Calculated properties

SOGGA gives a sheet of Sn2O3 (R-3) (2 layers) an ionization energy of 5.25 eV.